Relaxed structures from a DFT study of these cases:
- a Si dangling bond (backed by three Si) with added OH near the interface of HfSiO4 on Si(001)
- a Si dangling bond (backed by three Si) near the interface of HfSiO4 on Si(001)

They can include metastable forms and reference structures, such as a clean host or a free molecule. Learned potentials proposed many of the starting structures, and made any amorphous part.

A periodic cell (H4Hf19O89Si123), relaxed in r2SCAN:
235
Lattice="10.8885 0 0 0 10.8885 0 -1.2979 0.0441 32.6726" pbc="T T T"
O 1.218 3.972 0.045
O 9.254 1.43 0.139
O 3.604 6.817 0.079
Si 4.837 5.774 0.44
Si 5.66 10.219 0.413
Si 0.249 5.242 0.457
Si 8.111 2.5 0.633
Si 7.48 8.606 0.617
Si 10.356 0.348 0.691
Si 2.281 2.903 0.73
Si 2.563 7.931 0.721
Si 6.487 1.226 1.75
Si 9.335 4.182 1.735
Si 6.461 6.865 1.814
Si 3.866 9.535 1.837
Si 3.853 4.149 1.898
Si 9.204 9.568 1.896
Si 1.052 1.424 2.031
Si 1.116 6.734 2.061
Si 5.2 2.679 3.14
Si 7.897 5.482 3.1
Si 2.483 0.004 3.213
Si 10.574 8.176 3.231
Si 7.857 0.023 3.277
Si 10.591 2.847 3.288
Si 5.133 8.159 3.281
Si 2.516 5.428 3.381
Si 6.571 4.076 4.498
Si 3.816 1.386 4.572
Si 9.233 1.423 4.596
Si 9.202 6.817 4.568
Si 1.101 9.53 4.565
Si 6.508 9.534 4.625
Si 1.089 4.104 4.684
Si 3.832 6.828 4.694
Si 10.624 0.033 5.912
Si 5.227 5.427 5.938
Si 5.152 0.026 5.961
Si 2.453 2.71 5.979
Si 7.887 2.764 5.954
Si 10.585 5.489 5.962
Si 2.436 8.199 5.985
Si 7.872 8.168 5.966
Si 1.082 1.357 7.335
Si 6.526 1.392 7.303
Si 3.83 4.095 7.298
Si 9.247 4.113 7.333
Si 1.062 6.839 7.32
Si 6.538 6.798 7.346
Si 3.798 9.56 7.344
Si 9.261 9.554 7.278
Si 7.891 0.015 8.639
Si 2.45 5.466 8.638
Si 2.438 0.016 8.716
Si -0.278 2.739 8.684
Si 5.179 2.748 8.668
Si 7.899 5.457 8.719
Si -0.285 8.204 8.667
Si 5.161 8.176 8.69
Si 3.831 1.4 10.032
Si 9.221 1.37 10.025
Si 1.112 4.113 10.019
Si 3.777 6.816 10.042
Si 9.26 6.851 10.046
Si 6.55 9.547 10.032
Si 6.516 4.092 10.066
Si 1.069 9.527 10.059
Si 5.191 0.035 11.382
Si 7.854 2.7 11.418
Si 2.499 2.78 11.383
Si -0.247 5.488 11.369
Si 5.145 5.471 11.407
Si 2.425 8.165 11.43
Si 7.893 8.189 11.422
Si -0.314 10.894 11.378
Si 1.108 1.379 12.629
Si 9.251 4.116 12.661
Si 3.835 9.557 12.718
Si 6.492 1.354 12.846
Si 3.834 4.122 12.827
Si 1.073 6.804 12.825
Si 6.498 6.832 12.766
Si 9.236 9.557 12.802
Si -0.226 2.757 13.927
Si 2.445 0.042 14.003
Si 7.857 5.401 14.042
Si 5.172 8.246 14.143
Si 5.156 2.745 14.24
Si 2.472 5.475 14.205
Si -0.318 8.174 14.167
Si 7.852 10.864 14.212
Si 9.321 1.45 15.293
Si 1.056 4.038 15.418
Si 9.089 6.823 15.434
Si 1.155 9.566 15.403
Si 3.669 1.381 15.506
Si 6.606 4.075 15.575
Si 3.859 6.873 15.552
Si 6.523 9.497 15.689
Si -0.126 0.196 16.608
Si -0.498 5.303 16.585
Si 5.626 5.875 16.716
Si 8.36 2.968 16.793
Si 2.737 8.528 16.825
Si 4.897 10.792 16.828
Si 2.014 2.447 16.888
Si 7.322 7.545 16.89
O 9.364 4.202 17.252
O 0.901 1.276 17.377
O 3.849 9.641 17.529
H 9.982 10.335 17.622
O 0.322 6.183 17.675
O 5.352 0.824 18.113
O 8.199 2.041 18.096
H 5.252 5.519 18.107
O 2.069 8.212 18.287
O 2.374 2.988 18.37
O 7.624 7.54 18.504
Hf 0.571 7.171 19.314
O 3.14 0.647 19.619
Si 4.773 1.004 19.608
O -0.326 0.456 19.836
O 9.901 8.568 19.774
Hf 3.184 9.42 19.892
Hf 8.826 1.726 19.954
Hf 1.505 2.102 19.976
O 9.8 5.89 20.008
O -0.127 3.266 20.145
O 4.143 7.736 20.099
O 5.079 2.451 20.233
O 7.497 0.391 20.302
O 4.322 5.05 20.254
O 1.932 6.255 20.327
O 1.258 9.221 20.342
O 8.309 3.642 20.442
Hf 8.23 7.294 20.37
Si -0.242 9.848 20.509
O 5.189 10.541 20.473
Si 9.699 4.392 20.719
Si 3.502 6.372 20.74
Si 4.228 3.622 21.011
O 2.687 3.173 21.092
O 7.588 8.993 21.276
Si 6.609 10.368 21.443
O 7.032 6.228 21.659
O 1.374 0.953 21.883
O 9.322 1.668 22.102
O 3.157 9.766 22.053
O -0.639 9.91 22.071
O 9.94 4.733 22.295
O 3.605 6.569 22.322
O 9.281 7.364 22.352
O 4.887 3.885 22.504
O 5.725 9.25 22.608
Si 2.654 0.301 22.713
O 6.902 0.577 22.654
O 3.821 1.36 22.916
Si 8.009 1.678 23.119
Si 9.646 6.036 23.224
Hf 7.334 8.009 23.201
Hf -0.194 0.404 23.312
Hf 6.537 5.046 23.329
Hf 4.117 8.197 23.321
O 7.327 3.12 23.367
O 5.723 6.97 23.901
O 2.067 7.999 24.021
O 8.235 5.904 24.059
O 1.838 10.909 24.101
Hf 4.552 2.687 24.202
O 0.033 6.182 24.181
O 8.895 1.008 24.35
O 7.828 9.149 24.666
Si 1.328 6.824 24.882
O 5.653 1.307 25.019
O -0.247 10.033 24.953
O 3.966 9.226 25.149
O 5.607 4.384 25.171
O 2.429 5.673 25.219
O 2.99 3.12 25.333
Hf 1.733 9.439 25.722
Hf 8.852 10.335 25.795
Si 2.512 4.397 26.213
O 0.943 7.688 26.197
Si 5.895 1.097 26.58
Si 4.52 9.262 26.676
O 7.439 0.699 26.911
O 1.054 4.288 26.942
O -1.064 1.192 26.952
O 5.629 8.138 27.035
O 5.07 10.713 27.085
Hf 5.697 4.419 27.213
O 1.191 10.635 27.22
O 5.601 2.491 27.309
O 8.987 9.189 27.403
O 3.575 4.615 27.451
O 3.139 9.108 27.494
O 7.618 4.708 27.735
Si 0.198 0.785 27.82
O 1.124 2.023 28.398
O 5.188 6.137 28.649
Si 5.791 7.648 28.601
Hf 8.398 1.109 28.674
Hf 0.592 4.1 28.789
O 9.563 3.215 28.897
Si 8.46 8.902 28.895
O 3.534 0.853 29.044
Si 8.636 4.604 28.988
O 7.379 7.681 28.956
O -0.934 5.619 29.067
O -0.599 0.312 29.188
O 4.877 8.578 29.529
O 7.825 10.279 29.45
Si 2.309 1.701 29.571
O 5.238 3.805 29.554
Hf 3.332 9.782 29.64
Hf 3.676 5.051 29.705
O 1.607 5.72 29.657
O 7.172 2.088 29.788
O -1.109 8.513 29.828
O 2.404 3.312 29.895
O 1.596 8.772 29.908
O 7.709 4.571 30.331
Si 6.541 3.409 30.435
Hf 0.161 7.023 30.397
O 1.583 0.663 30.599
Hf 0.19 10.104 30.734
O 3.863 10.241 31.541
O 3.983 5.386 31.594
O -1.007 6.136 31.732
H 7.394 7.495 31.757
O 6.695 8.156 31.796
O 6.117 3.199 31.972
O 0.412 8.423 32.055
O -1.038 10.785 32.051
H 1.68 2.243 32.308

A periodic cell (H4Hf19O89Si123), relaxed in r2SCAN:
235
Lattice="10.8885 0 0 0 10.8885 0 -1.2979 0.0441 32.6726" pbc="T T T"
O 9.235 1.433 0.141
O 1.192 3.941 0.074
O 3.588 6.83 0.073
Si 4.821 5.786 0.437
Si 0.239 5.23 0.457
Si 5.614 10.264 0.465
Si 8.095 2.508 0.63
Si 7.43 8.678 0.631
Si 10.345 0.356 0.69
Si 2.539 7.935 0.724
Si 2.272 2.892 0.754
Si 9.314 4.192 1.731
Si 6.465 1.26 1.769
Si 6.449 6.886 1.795
Si 3.837 4.165 1.902
Si 3.821 9.55 1.851
Si 9.189 9.581 1.894
Si 1.03 1.425 2.049
Si 1.091 6.738 2.059
Si 7.877 5.499 3.091
Si 2.451 0.01 3.236
Si 5.182 2.705 3.155
Si 10.553 8.184 3.231
Si 7.842 0.04 3.279
Si 10.567 2.859 3.29
Si 5.115 8.17 3.272
Si 2.496 5.442 3.383
Si 6.554 4.1 4.505
Si 3.796 1.399 4.577
Si 9.213 1.437 4.603
Si 9.181 6.828 4.567
Si 1.072 9.536 4.578
Si 6.488 9.546 4.62
Si 1.07 4.115 4.684
Si 3.814 6.843 4.693
Si 10.601 0.045 5.92
Si 5.207 5.444 5.943
Si 5.135 0.037 5.961
Si 2.433 2.723 5.983
Si 7.867 2.78 5.959
Si 10.566 5.501 5.963
Si 2.417 8.208 5.99
Si 7.852 8.181 5.964
Si 1.063 1.369 7.339
Si 6.507 1.405 7.304
Si 3.811 4.108 7.3
Si 9.229 4.127 7.337
Si 1.043 6.848 7.323
Si 6.519 6.813 7.349
Si 3.78 9.573 7.346
Si 9.238 9.565 7.282
Si 7.871 0.027 8.643
Si 2.431 5.477 8.642
Si 2.42 0.029 8.719
Si -0.297 2.751 8.688
Si 5.16 2.761 8.67
Si 7.88 5.47 8.722
Si -0.304 8.216 8.669
Si 5.142 8.19 8.694
Si 3.813 1.412 10.034
Si 9.203 1.381 10.028
Si 1.094 4.124 10.024
Si 3.759 6.827 10.044
Si 9.242 6.863 10.049
Si 6.531 9.56 10.037
Si 6.498 4.104 10.068
Si 1.051 9.538 10.061
Si -0.331 0.017 11.38
Si 5.173 0.047 11.386
Si 7.837 2.712 11.42
Si 2.482 2.792 11.387
Si -0.264 5.5 11.372
Si 5.128 5.482 11.409
Si 2.408 8.177 11.433
Si 7.875 8.201 11.425
Si 1.091 1.39 12.632
Si 9.234 4.127 12.664
Si 3.818 9.568 12.72
Si 6.476 1.366 12.849
Si 3.817 4.133 12.83
Si 1.056 6.816 12.828
Si 6.482 6.842 12.768
Si 9.219 9.569 12.805
Si -0.242 2.768 13.93
Si 2.428 0.053 14.006
Si 7.841 5.412 14.045
Si 5.156 8.257 14.144
Si 5.14 2.757 14.243
Si 2.456 5.487 14.207
Si -0.334 8.185 14.17
Si 7.837 10.876 14.215
Si 9.306 1.462 15.297
Si 1.041 4.048 15.421
Si 9.075 6.834 15.437
Si 1.139 9.578 15.406
Si 3.654 1.391 15.508
Si 6.591 4.086 15.578
Si 3.844 6.883 15.553
Si 6.509 9.506 15.69
Si -0.141 0.209 16.612
Si -0.512 5.312 16.588
Si 5.611 5.886 16.718
Si 8.345 2.979 16.796
Si 2.723 8.538 16.825
Si 4.884 10.801 16.829
Si 2.001 2.458 16.89
Si 7.308 7.555 16.893
O 9.349 4.213 17.256
O 0.887 1.288 17.383
O 3.835 9.651 17.531
H 9.967 10.348 17.627
O 0.309 6.191 17.678
O 5.342 0.83 18.115
O 8.186 2.052 18.101
H 5.237 5.53 18.109
O 2.056 8.22 18.288
O 2.365 2.998 18.371
O 7.612 7.548 18.508
Hf 0.562 7.178 19.316
O 3.131 0.654 19.621
Si 4.764 1.011 19.61
O -0.335 0.464 19.838
O 9.891 8.575 19.776
Hf 3.175 9.426 19.889
Hf 8.817 1.735 19.956
Hf 1.496 2.109 19.974
O 9.791 5.898 20.012
O -0.136 3.274 20.147
O 4.136 7.743 20.088
O 5.071 2.458 20.234
O 7.49 0.398 20.305
O 4.314 5.056 20.253
O 1.925 6.263 20.328
O 1.249 9.229 20.343
O 8.301 3.65 20.45
Hf 8.221 7.302 20.371
Si -0.251 9.856 20.509
O 5.181 10.548 20.476
Si 9.692 4.4 20.724
Si 3.497 6.381 20.735
Si 4.22 3.629 21.01
O 2.679 3.179 21.092
O 7.577 8.999 21.28
Si 6.601 10.375 21.445
O 7.022 6.237 21.663
O 1.368 0.96 21.884
O 9.316 1.675 22.106
O 3.149 9.768 22.053
O -0.648 9.918 22.071
O 9.935 4.741 22.3
O 3.605 6.583 22.316
O 9.273 7.371 22.356
O 4.88 3.891 22.503
O 5.715 9.258 22.615
Si 2.648 0.305 22.71
O 6.897 0.582 22.657
O 3.819 1.36 22.916
Si 8.003 1.683 23.123
Si 9.638 6.044 23.229
Hf 7.324 8.015 23.203
Hf -0.199 0.411 23.31
Hf 6.529 5.051 23.331
Hf 4.108 8.203 23.327
O 7.318 3.123 23.369
O 5.713 6.978 23.909
O 2.057 7.997 24.018
O 8.226 5.909 24.061
O 1.833 10.913 24.099
Hf 4.557 2.686 24.198
O 0.021 6.188 24.193
O 8.892 1.012 24.352
O 7.822 9.152 24.668
Si 1.325 6.822 24.885
O 5.665 1.31 25.014
O -0.247 10.031 24.951
O 5.603 4.388 25.169
O 2.424 5.668 25.215
O 3.936 9.226 25.17
O 2.993 3.116 25.326
Hf 1.718 9.442 25.716
Hf 8.851 10.335 25.795
Si 2.511 4.39 26.208
O 0.952 7.686 26.205
Si 5.9 1.102 26.577
Si 4.512 9.275 26.689
O 7.438 0.692 26.916
O 1.052 4.273 26.933
O -1.057 1.179 26.954
O 5.639 8.164 27.033
O 5.055 10.732 27.08
Hf 5.697 4.422 27.212
O 1.205 10.634 27.221
O 5.604 2.495 27.304
O 3.572 4.608 27.447
O 9 9.186 27.397
O 3.165 9.095 27.552
O 7.615 4.712 27.734
Si 0.205 0.776 27.825
O 1.129 2.014 28.405
O 5.171 6.154 28.631
Si 5.81 7.646 28.582
Hf 8.401 1.097 28.68
Hf 0.591 4.095 28.782
O 9.562 3.206 28.885
O 7.397 7.666 28.933
Si 8.48 8.887 28.89
Si 8.639 4.599 28.983
O 3.54 0.848 29.064
O -0.93 5.61 29.054
O -0.592 0.304 29.191
O 7.831 10.259 29.447
O 5.248 3.817 29.542
Si 2.31 1.696 29.584
O 1.612 5.717 29.639
O 4.964 8.591 29.582
Hf 3.671 5.045 29.701
Hf 3.349 9.784 29.663
O 7.162 2.072 29.781
O -1.082 8.509 29.811
O 2.406 3.308 29.901
O 1.626 8.78 29.936
O 7.72 4.549 30.328
Si 6.543 3.402 30.428
Hf 0.168 7.013 30.4
O 1.59 0.657 30.612
Hf 0.19 10.099 30.746
H 6.034 8.584 31.062
O 3.966 5.399 31.587
O 3.892 10.235 31.562
O -0.951 6.092 31.718
O 6.64 8.35 31.787
O 6.104 3.192 31.96
O 0.39 8.424 32.057
O -1.038 10.806 32.05
H 1.674 2.23 32.334

A periodic cell (H4Hf19O89Si123), relaxed in HSE06:
235
Lattice="10.8885 0 0 0 10.8885 0 -1.2979 0.0441 32.6726" pbc="T T T"
O 1.193 3.931 0.112
O 3.602 6.822 0.105
O 9.25 1.42 0.167
Si 0.245 5.222 0.48
Si 4.829 5.774 0.453
Si 5.618 10.255 0.486
Si 8.11 2.495 0.64
Si 10.356 0.343 0.713
Si 2.548 7.924 0.738
Si 7.43 8.669 0.662
Si 2.276 2.884 0.779
Si 9.322 4.182 1.746
Si 6.477 1.25 1.781
Si 6.454 6.874 1.816
Si 3.845 4.156 1.919
Si 3.829 9.537 1.87
Si 9.194 9.574 1.915
Si 1.037 1.414 2.071
Si 1.099 6.732 2.075
Si 7.885 5.488 3.105
Si 5.192 2.696 3.166
Si 10.56 8.176 3.245
Si 7.848 0.033 3.293
Si 10.574 2.851 3.304
Si 5.122 8.159 3.288
Si 2.461 10.888 3.251
Si 2.505 5.435 3.396
Si 6.564 4.09 4.514
Si 3.807 1.39 4.586
Si 9.22 1.43 4.613
Si 9.189 6.818 4.577
Si 1.08 9.526 4.589
Si 6.495 9.537 4.63
Si 1.079 4.107 4.694
Si 3.822 6.834 4.705
Si 10.61 0.037 5.925
Si 5.217 5.434 5.948
Si 5.143 0.029 5.967
Si 2.442 2.714 5.987
Si 7.876 2.772 5.966
Si 10.575 5.492 5.968
Si 2.425 8.2 5.998
Si 7.86 8.172 5.97
Si 1.072 1.36 7.34
Si 6.515 1.396 7.307
Si 3.82 4.099 7.301
Si 9.238 4.118 7.34
Si 1.051 6.84 7.326
Si 3.788 9.565 7.349
Si 9.248 9.556 7.283
Si 6.528 6.804 7.351
Si 7.881 0.018 8.64
Si 2.441 5.468 8.639
Si 2.428 0.02 8.718
Si -0.287 2.742 8.685
Si 5.169 2.752 8.668
Si 7.89 5.461 8.72
Si -0.295 8.208 8.667
Si 5.151 8.181 8.691
Si 3.821 1.404 10.028
Si 9.213 1.373 10.022
Si 1.105 4.114 10.016
Si 3.768 6.819 10.038
Si 9.252 6.855 10.042
Si 6.541 9.551 10.029
Si 6.508 4.095 10.063
Si 1.06 9.53 10.056
Si 5.183 0.039 11.372
Si 7.846 2.702 11.411
Si 2.492 2.784 11.378
Si -0.253 5.49 11.359
Si 5.138 5.474 11.399
Si 2.418 8.168 11.423
Si 7.885 8.193 11.414
Si -0.322 10.897 11.371
Si 1.101 1.383 12.62
Si 9.245 4.119 12.647
Si 3.831 9.56 12.704
Si 6.484 1.356 12.835
Si 3.829 4.125 12.817
Si 1.067 6.804 12.811
Si 6.492 6.834 12.754
Si 9.227 9.561 12.791
Si -0.234 2.761 13.912
Si 2.443 0.046 13.987
Si 7.852 5.404 14.026
Si -0.324 8.174 14.146
Si 5.168 8.25 14.125
Si 5.153 2.75 14.226
Si 2.468 5.479 14.19
Si 7.841 10.863 14.197
Si 9.309 1.452 15.272
Si 1.052 4.041 15.399
Si 9.084 6.826 15.414
Si 1.152 9.564 15.373
Si 3.668 1.385 15.489
Si 3.859 6.879 15.529
Si 6.606 4.078 15.556
Si 6.516 9.494 15.674
Si -0.132 0.193 16.567
Si -0.502 5.306 16.561
Si 5.627 5.881 16.689
Si 8.357 2.969 16.777
Si 2.736 8.534 16.802
Si 4.892 10.794 16.812
Si 2.005 2.442 16.861
Si 7.324 7.546 16.875
O 9.36 4.204 17.216
O 0.9 1.267 17.32
O 3.839 9.649 17.508
H 9.988 10.338 17.593
O 0.305 6.183 17.66
O 5.348 0.815 18.103
O 8.206 2.059 18.09
H 5.243 5.519 18.075
O 2.353 2.972 18.348
O 2.07 8.212 18.26
O 7.636 7.537 18.486
Hf 0.583 7.17 19.291
O 3.152 0.653 19.617
Si 4.783 1.006 19.6
O -0.327 0.456 19.821
O 9.915 8.565 19.762
Hf 8.829 1.732 19.946
Hf 3.193 9.425 19.874
Hf 1.522 2.114 19.978
O 9.812 5.892 20.006
O -0.117 3.267 20.149
O 4.149 7.742 20.059
O 5.086 2.456 20.218
O 4.341 5.059 20.249
O 7.499 0.402 20.301
O 1.951 6.261 20.3
O 1.268 9.227 20.314
O 8.327 3.647 20.444
Hf 8.241 7.298 20.355
Si -0.23 9.85 20.489
O 5.197 10.547 20.469
Si 9.715 4.397 20.718
Si 3.517 6.385 20.715
Si 4.247 3.631 21
O 2.708 3.186 21.08
O 7.588 8.993 21.263
Si 6.618 10.371 21.437
O 7.052 6.237 21.659
O 1.385 0.959 21.875
O 3.165 9.769 22.043
O -0.618 9.911 22.05
O 9.327 1.662 22.099
O 9.956 4.742 22.291
O 3.618 6.607 22.291
O 9.288 7.368 22.343
O 4.904 3.884 22.494
O 5.733 9.253 22.607
Si 2.66 0.302 22.702
O 6.918 0.569 22.653
O 3.819 1.361 22.924
Si 8.02 1.672 23.117
Si 9.656 6.045 23.215
Hf 7.342 8.009 23.187
Hf -0.188 0.401 23.297
Hf 6.557 5.043 23.323
Hf 4.127 8.203 23.328
O 7.338 3.112 23.362
O 5.732 6.97 23.888
O 8.248 5.906 24.05
O 2.081 7.986 24.026
O 1.837 10.901 24.081
Hf 4.565 2.689 24.196
O 0.039 6.191 24.175
O 8.91 1.001 24.343
O 7.852 9.132 24.66
Si 1.335 6.819 24.884
O -0.238 10.033 24.942
O 5.668 1.318 25.017
O 5.624 4.384 25.162
O 2.424 5.664 25.228
O 3.939 9.22 25.182
O 3.008 3.123 25.327
Hf 1.72 9.441 25.707
Hf 8.859 10.324 25.791
Si 2.523 4.386 26.216
O 0.952 7.688 26.193
Si 5.909 1.101 26.575
Si 4.507 9.282 26.702
O 7.442 0.675 26.912
O 1.073 4.257 26.947
O -1.058 1.167 26.967
O 5.629 8.168 27.049
O 5.054 10.74 27.076
Hf 5.711 4.421 27.21
O 1.207 10.641 27.203
O 5.631 2.496 27.302
O 3.59 4.604 27.449
O 9.008 9.185 27.402
O 3.166 9.108 27.565
O 7.626 4.71 27.74
Si 0.208 0.766 27.831
O 1.127 2.001 28.42
O 5.176 6.148 28.637
Si 5.807 7.644 28.593
Hf 8.407 1.085 28.677
Hf 0.597 4.083 28.789
O 9.568 3.197 28.883
O 7.396 7.67 28.931
Si 8.487 8.882 28.891
Si 8.646 4.585 28.986
O 3.535 0.836 29.09
O -0.923 5.592 29.069
O -0.586 0.29 29.194
O 7.844 10.251 29.451
Si 2.304 1.683 29.599
O 5.261 3.815 29.556
O 4.961 8.576 29.599
Hf 3.68 5.031 29.715
O 1.614 5.702 29.652
Hf 3.354 9.776 29.688
O 7.174 2.066 29.779
O -1.08 8.495 29.818
O 2.407 3.296 29.902
O 1.626 8.784 29.948
O 7.731 4.535 30.33
Si 6.558 3.388 30.433
Hf 0.165 6.998 30.414
O 1.583 0.652 30.628
Hf 0.187 10.087 30.758
H 6.034 8.559 31.097
O 3.962 5.386 31.602
O 3.893 10.226 31.587
O -0.938 6.077 31.74
O 6.636 8.332 31.823
O 6.128 3.175 31.966
O 0.406 8.407 32.064
O -1.026 10.785 32.08
H 1.669 2.229 32.349
